Calculated properties

PET-OMAD-S (machine-learned potential) gives Ag2HgGeSe4 (space group I-42m, No. 121) a formation enthalpy of -0.17 eV/atom.
PBEsol gives HfScPdAu3 (space group Imm2, No. 44) a formation enthalpy of -0.81 eV/atom.
PET-OMat-S (machine-learned potential) predicts that ordered Cd0.5Hg0.5S0.5Te0.5 (space group Pm, No. 6) has a formation enthalpy of -0.32 eV/atom.
MACE-MPA-0 (machine-learned potential) predicts that Lu3C2 (space group P-3m1, No. 164) has a formation enthalpy of -0.44 eV/atom.
r2SCAN+D3(BJ) predicts that NaAuF4 (space group I4/mcm) has a formation enthalpy of -1.92 eV/atom.
PBEsol predicts that ScCuHfS4 (space group Imma, No. 74) has a formation enthalpy of -1.48 eV/atom.
HSE06 gives GeSi3C3Sn (space group Cm, No. 8) a formation enthalpy of 0.31 eV/atom.
SevenNet-l3i5+D3(BJ) (machine-learned potential) gives ScSbS2F2 (space group Pmn2_1, No. 31) a formation enthalpy of -2.05 eV/atom.